DFT results

compound, case, method, remark, κ_lat at 300 K with the defects modeled as pure mass disorder [W/m·K]
4H-SiC, "Zn-on-C substitution (Zn_C), 4H polytype, C(h) site, q = -1, 1 unpaired electron, no phonon-carrier scattering, defect concentration 1×10²⁰ cm⁻³, directionally averaged", HSE06 (partly with r2SCAN force constants) + T-matrix and Boltzmann transport, "the same calculation in r2SCAN missed its lab check on dopants that give free carriers; leaves out scattering by the defect's spin or reorientation; rough, as its electronic state depends on the k-points", 227